First-principles data

r²SCAN predicts that Ag2Ge4As3P3 in P1 has a mixing enthalpy with respect to Cc AgGe2P3 and Cc AgGe2As3 of 17.14 meV per atom.